Formula & System & Functional & Remark & Result \\
\hline
clean (100)-oriented TiN surface & reaction [C4H9S]* + ZnEt2 → Et* + [C4H9S]ZnEt (ZnEt2 = diethylzinc) at a full inhibitor layer of butanethiol (bound by BuSH → C4H9S* + ½ H2; 5.6 per nm²), 1.78 nm² supercell, gas pressure 10 Pa & transition-state theory on rev-vdW-DF2//r²SCAN+rVV10 & not checked against measurements; from a constrained structure, not a true saddle; the products lie above the transition state; the reference layer relaxed to a lower form; the top may be a constrained point on the way into the layer; with estimated vibrations & log10 of the reactive sticking probability at 250 °C -20.9 \\
methylated amorphous SiO2 (a model of SiOCH), with 2.8 Si-CH3 and 1.4 OH per nm², carrying the product of O-H* + Mo(cht)(CO)3 → O-Mo(CO)3(cht·H)* & reaction Mo(CO)3(cht·H)* + H2 → MoH(CO)3* + cht·H2, 1.45 nm² cell & ωB97M-V//r²SCAN+rVV10 & not checked against measurements; a higher saddle may lie on the way; one patch of a glass that a learned potential made; the precursor's own reaction is doubtful; the slab may have a lower form & activation barrier from the adsorbed state 1.21 eV; TS energy relative to separated reactants 1.12 eV \\
aminated m-HfO$_{2}$(001) with 3.8 bridging NH$_{2}$/nm² and 3.8 bridging OH/nm² & reaction N-H* + Ru(EtCp)2 → N-Ru(EtCp)* + EtCpH (Ru(EtCp)2 = bis(ethylcyclopentadienyl)ruthenium), 1.06 nm² supercell, gas pressure 10 Pa & transition-state theory on rev-vdW-DF2//r²SCAN+rVV10 & this method missed its lab check on sticking probabilities; crowded by its periodic images; the slab has a lower form; with estimated vibrations & base-10 logarithm of the unimolecular rate constant from the adsorbed state in s⁻¹ at 250 °C -10.2 \\
θ-TaN(0001) surface with NH at full coverage in place of the next N layer & reaction N-H* + MoO2Cl2 → N-MoOCl2(OH)*, 0.89 nm² supercell & RPBE//r²SCAN+rVV10 & r2SCAN+rVV10 missed its lab check on barriers; crowded by its periodic images; its electronic state is in doubt; the adsorbed molecule is an ion & activation barrier from the adsorbed state 1.26 eV \\